When conduction electrons in LiInSi<sub>2</sub>O<sub>6</sub> clinopyroxene is calculated with HSE06 with spin–orbit coupling, the highest power factor over relaxation time (300 K) is 2.8 ×10¹⁰ W/(m K² s), the highest power factor over relaxation time (600 K) is 7.8 ×10¹⁰ W/(m K² s) and the highest power factor over relaxation time (900 K) is 14 ×10¹⁰ W/(m K² s).